Calculated properties

Ba₃RaF₈ (Pm3̄m, #221) by PBEsol -> static dielectric constant κ 8.5